DFT results

DFT (PBEsol) run on monoclinic SrSnS₂ (P2₁/m) finished: ΔHf = -1.32 eV per atom